Simulation summary

amorphous HfO2 film on amorphous InGaZn4O7, Ga atom (bonded to 3 O at 1.82 to 1.96 Å and 1 Zn at 2.40 Å; 2.0 Å from the defect's centre; 2.6 Å into the amorphous InGaZn4O7 from the interface) at an O vacancy (charge 0; 2.0 Å into the amorphous InGaZn4O7 from the interface) in a stack
functional: HSE06
remark: one small model of the interface; includes a wider rearrangement of the stack; atoms move off their sites
intrinsic-atomic-orbital (IAO) charge of Ga (ground state): 0.33 e

3C-silicon carbide (space group F-43m), (Al_Si + H_i) complex, 3C polytype, charge 0, Cs symmetry, local vibrational mode: the 2nd highest of 3, a bend or wag of H across its bond to C
functional: HSE06 at r2SCAN's lattice
harmonic wavenumber: 1457 cm-1

single Ge_ad on clean W2N(001) (β-Mo2N type, tetragonal)
functional: RPBE
remark: the same calculation in r2SCAN+rVV10 missed its lab check on barriers; the surface is metastable, as it has a lower form
hopping diffusion barrier in the easiest direction: 1.382 eV

non-crystalline In–Ga–Zn oxide with [In]:[Ga]:[Zn] = 1:1:4, Ga atom (with a share of the trapped electrons; neighbours O at 1.91, 1.93 and 1.95 Å; nearest metal Zn at 2.52 Å; 2.56 Å from the defect) at interstitial H (charge -1; as a hydroxyl; nearest metals Zn at 2.4 Å, Ga at 2.6 Å, Zn at 2.6 Å, Ga at 2.7 Å and Zn at 2.8 Å)
functional: r2SCAN
remark: not checked against measurements; a learned potential made the glass; the structure isn't a minimum in HSE06; it may ionize in a larger cell; metals trap two of the electrons, and in HSE06 such forms are almost never as stable as charge +1; includes a lasting rearrangement of the glass; without the cell's charged background, about 0.2 eV higher per unit of positive charge; with the core hole its sign may differ
initial-state Ga 1s binding-energy shift (relative to its element's mean in the defect-free film): -0.14 eV
initial-state Ga 1s binding-energy shift (relative to the same atom without the defect): -0.09 eV

wurtzite AlN (space group P63mc), Li on Al's site next to Mg on Al's site, charge 0, spin 3/2, about Cs symmetry, nucleus: Al with 4 N at 1.87 to 1.89 Å, 5.0 Å from the atom with the most spin, mean of 2 alike
functional: r2SCAN on HSE06 geometries
remark: the isotropic part lacks core polarization
isotropic ²⁷Al hyperfine coupling a: -9.06 MHz
axial ²⁷Al hyperfine coupling b (A∥ = a + 2b): 0.32 MHz

β-Si3N4(0001) termination carrying 6.0 OH + 6.0 NH per nm², C atom (bonded to H, 2 C and Mg; one of 10 alike) of intact adsorbed MgCp2, surface coverage 0.67 nm⁻²
functional: r2SCAN on r2SCAN+rVV10 geometries
remark: the surface is metastable, as it has a lower form
Bader charge of C (ground state): -0.15 e
Bader charge of C (with the core hole, counting its charge): -1.29 e
adsorbate's gain of Bader electrons with the core hole (which overstates the charge transfer): 0.07
range of the initial-state C 1s shifts over the like atoms (highest less lowest): 0.67 eV

missing Si atom close to the HfO2/Si(001) heterointerface, 3.0 Å into the Si from interface 2, the lower (001) face of Si against HfO2, at a site bonded to 4 Si
functional: TASK
remark: one site in one model; a nearby site is lower; a lower state of another sort isn't counted; not converged with the cell's size; a broken-symmetry spin state; the same calculation in HSE06 missed its lab check
effective correlation energy U (charge +1): 0.23 eV
effective correlation energy U (charge 0): 0.65 eV

P-doped 2H-WSe2 (P63/mmc) with 1% of Se sites substituted (3.2×10²⁰ cm⁻³), layered bulk, neutral dopants in a periodic supercell, undoped r2SCAN+rVV10 lattice parameters, without SOC
functional: TASK on r2SCAN+rVV10 geometries
remark: not checked against measurements
number of free holes per dopant: 1

Co(CH2CHCH2)(CO)3 adsorbed on Si-terminated CoSi2(111) precovered with 16.1 Si per nm², 1.49 nm² cell
functional: r2SCAN+rVV10//rev-vdW-DF2
remark: the same calculation in rev-vdW-DF2 missed its lab check on clean surfaces; it binds differently on the clean surface
change in adsorption energy from the clean surface (positive if weaker): -0.60 eV

OH/H-terminated Ge(100)-(2×1) (one of each per dimer, all OH on one side of the row), etch step (*Ge)2(*GeH)Ge(OH) + H2O(g) + H2O(g) → (*Ge)2Ge(OH)2 + *GeH2 + H2O(g) (H2O breaking the Ge-Ge dimer bond, with a second H2O as the proton's relay), at the Ge that loses its 2.51 Å bond, starting from O at 1.80 Å and Ge at 2.44, 2.45, 2.51 Å, 1.28 nm² surface cell
functional: HSE06-D3(BJ)//r2SCAN+rVV10
remark: its k-points omit Γ, so the gap may be too wide
calculated gap of the thin slab with its surface states (before the step): 1.76 eV
highest occupied level of the slab (before the step, relative to vacuum): -5.31 eV
lowest unoccupied level of the slab (before the step, relative to vacuum): -3.55 eV
calculated gap of the thin slab with its surface states (after the step, with any gaseous product gone): 1.83 eV
highest occupied level of the slab (after the step, with any gaseous product gone, relative to vacuum): -5.25 eV
lowest unoccupied level of the slab (after the step, with any gaseous product gone, relative to vacuum): -3.42 eV

gaseous NEtMe2, name: ethyldimethylamine
functional: G0W0@ωB97X-D3(BJ)//ωB97X-D3(BJ)
binding energy of occupied level 7 (counted from the highest, with levels of like energy grouped): 14.8 eV
binding energy of occupied level 8 (counted from the highest, with levels of like energy grouped): 15.5 eV
binding energy of occupied level 9 (counted from the highest, with levels of like energy grouped): 16.3 eV
binding energy of occupied level 10 (counted from the highest, with levels of like energy grouped): 19.2 eV

otherwise hydrogen-terminated Ge(111) surface, reaction Cl* + H* → HCl(g) (recombinative desorption) at two neighbouring top atoms (Ge-Cl and Sn-H), A = 1.25 nm² per surface cell
functional: rev-vdW-DF2//r2SCAN+rVV10
remark: r2SCAN+rVV10 missed its lab check on barriers; no saddle was found
activation barrier: 1.53 eV

Te_P-doped InAlP2 (P-4m2) at 6.25% site fraction, 1.4×10²¹ Te/cm³, ordered-alloy model without spin-orbit coupling, periodic arrangement of neutral dopant atoms, undoped bulk r2SCAN cell dimensions
functional: TASK on r2SCAN geometries
remark: not checked against measurements; the sampled k-points may miss some valleys
Fermi level above the conduction band edge (undoped host with as many electrons in jellium): 0.306 eV

an adlayer of atomic H on Al/Cu-terminated η2-CuAl(001) (axes b < c < a), 1.23 nm² cell
functional: rev-vdW-DF2
remark: the surface itself rearranges; at best metastable in rev-vdW-DF2; may be far too high, as forms that rebuild the surface were set aside
work function (23.5 per nm²): 4.92 eV
mean Bader charge per adsorbate (23.5 per nm²): -0.62 e

Si at the coincidence interface of Cu(111) with Ti(0001), substituting on the most compressed Cu site, one solute atom per 0.66 nm², matched at 4:3 surface cells, rotated by 30°, Ti strained by -0.6% and -0.6%
functional: r2SCAN
remark: not checked against measurements; an idealized interface, with no sites tried inside the Ti
segregation energy from a substitutional site in bulk Cu (negative if bound): -0.05 eV

layered hexagonal (held flat) Al0.67Sc0.33N with Zn on 2.08% of the cation sites and O on 2.08% of the anion sites, stress-free, one quasi-random Al31Sc16ZnN47O cell
functional: HSE06 on r2SCAN+rVV10 geometries
remark: this method missed its lab check
calculated band gap (counting any defect levels): 2.79 eV